Calculated properties

We ran harmonic transition-state theory on rev-vdW-DF2 on HCOOH* → CHOH* + O* on Ir(211) at a MeCp precoverage of 1.6 nm⁻² (surface cell area 1.82 nm²) (remark: this method missed its lab check on clean surfaces' barriers) and found that its log10 of the forward rate constant in s⁻¹ (200 °C) is 6.7, its log10 of the forward rate constant in s⁻¹ (300 °C) is 7.7, its log10 of the forward rate constant in s⁻¹ (400 °C) is 8.4 and its log10 of the backward rate constant in s⁻¹ (300 °C, per site at unit coverages) is 2.1.
We ran harmonic transition-state theory on r2SCAN+rVV10//rev-vdW-DF2 on the reaction MoCp2Cl2* → MoCp2Cl* + Cl* on Mo(110) precovered with 11.4 H per nm² (surface cell area 1.75 nm²) (remark: the same calculation in rev-vdW-DF2 missed its lab check on clean surfaces' barriers; an adsorbed state may be short-lived; may be too fast, as any rise to the separated fragments isn't counted) and found that its log10 of the forward rate constant in s⁻¹ (200 °C) is 13.0, its log10 of the forward rate constant in s⁻¹ (300 °C) is 13.1 and its log10 of the forward rate constant in s⁻¹ (400 °C) is 13.1.
When the elementary step MoBr₄* → MoBr₃* + Br* on the Br-precovered (7.4 per nm²) Si-terminated Mo₃Si(110) surface (surface cell area 1.35 nm²) is calculated with harmonic transition-state theory on RPBE//rev-vdW-DF2 (remark: may be too fast, as any rise to the separated fragments isn't counted; the reactant is unbound in this method, so this means little), the log10 of the forward rate constant in s⁻¹ (200 °C) is -40.0, the log10 of the forward rate constant in s⁻¹ (300 °C) is -31.3 and the log10 of the forward rate constant in s⁻¹ (400 °C) is -25.2.
We ran harmonic transition-state theory on optB88-vdW//rev-vdW-DF2 on the reaction SiH3Cl* → SiH3* + Cl* on Ni-terminated δ-Ni2Si(100) (axes b < a < c) precovered with 5.7 Cl per nm² (surface cell area 1.05 nm²) (remark: the same calculation in rev-vdW-DF2 missed its lab check on clean surfaces' barriers; the layer rearranges into a higher form than its reference, and a lower one may exist; the barrier may be too high, as the path starts above the reactants' lowest state) and found that its log10 of the forward rate constant in s⁻¹ (200 °C) is 8.7, its log10 of the forward rate constant in s⁻¹ (300 °C) is 9.4 and its log10 of the forward rate constant in s⁻¹ (400 °C) is 9.9.
We ran harmonic transition-state theory on optB88-vdW//rev-vdW-DF2 on the reaction Co(tmeda)Cl2* → Co(CH3N(CH2)CH2CH2N(CH3)CH3)Cl2* + H* on Co/Si-terminated CoSi(100) precovered with 14.1 Si per nm² (1.56 nm² cell, tmeda: tetramethylethylenediamine) (remark: the same calculation in rev-vdW-DF2 missed its lab check on clean surfaces' barriers; the surface itself rearranges; an adsorbed state may be short-lived; may be too fast, as any rise to the separated fragments isn't counted) and found that its log10 of the forward rate constant in s⁻¹ (200 °C) is -1.4, its log10 of the forward rate constant in s⁻¹ (300 °C) is 1.4 and its log10 of the forward rate constant in s⁻¹ (400 °C) is 3.3.
When cyclo[C(CHCH₃)CH(O)CHCHCH]* + O* → cyclo[C(CHCH₂)CH(O)CHCHCH]* + OH* on Rh(100) is calculated with harmonic transition-state theory on optB88-vdW//rev-vdW-DF2 (remark: the same calculation in rev-vdW-DF2 missed its lab check on barriers), the log10 of the forward rate constant in s⁻¹ (200 °C, per site at unit coverages) is 2.3, the log10 of the forward rate constant in s⁻¹ (300 °C, per site at unit coverages) is 4.0, the log10 of the forward rate constant in s⁻¹ (400 °C, per site at unit coverages) is 5.3 and the log10 of the backward rate constant in s⁻¹ (300 °C, per site at unit coverages) is 1.6.
We ran harmonic transition-state theory on RPBE//rev-vdW-DF2 on the reaction Si2H6* → SiH3SiH2* + H* on Si-terminated C54-TiSi2(111) precovered with 5.9 I per nm² (1.36 nm² cell) (remark: the layer has a lower arrangement that the search missed; the surface itself rearranges; the layer rearranges into a higher form than its reference, and a lower one may exist; the reactant is unbound in this method, so this means little) and found that its log10 of the forward rate constant in s⁻¹ (200 °C) is 0.4, its log10 of the forward rate constant in s⁻¹ (300 °C) is 2.3 and its log10 of the forward rate constant in s⁻¹ (400 °C) is 3.6.
When Al(N(CH₃)₂)2F* decomposition to Al(N(CH₃)₂)2* + F* on the Al termination of Ni₂Al₃(101̄1) is calculated with harmonic transition-state theory on r2SCAN+rVV10//rev-vdW-DF2 (remark: the same calculation in rev-vdW-DF2 missed its lab check on barriers), the log10 of the forward rate constant in s⁻¹ (200 °C) is -0.6, the log10 of the forward rate constant in s⁻¹ (300 °C) is 1.7, the log10 of the forward rate constant in s⁻¹ (400 °C) is 3.4, the log10 of the backward rate constant in s⁻¹ (300 °C, per site at unit coverages) is 5.5 and the log10 of the reaction probability per collision from the gas (300 °C) is 0.0.